Calculated properties

rev-vdW-DF2//r²SCAN+rVV10 predicts that the reaction SiMe3(NHSiMe3) → hmds* + H* (by N-H scission; SiMe3(NHSiMe3) = hexamethyldisilazane) on bare Mo(110) (1.12 nm² cell) (remark: not checked against measurements) has a reaction energy (from the separated reactants to the adsorbed products) of -1.35 eV.
r²SCAN+rVV10 predicts that the reaction Hf(OtBu)4 → Hf(OtBu)3* + OtBu* (Hf(OtBu)4 = tetrakis(tert-butoxo)hafnium) at a full inhibitor layer of acetylacetone (enol) (bound by Hacac → C5H7O2* + ½ H2; 2.5 per nm²) on bare Ru(0001) (1.57 nm² cell) (remark: not checked against measurements; the inhibitors move aside, over an unknown barrier) has a reaction energy (from the separated reactants to the adsorbed products) of -0.15 eV.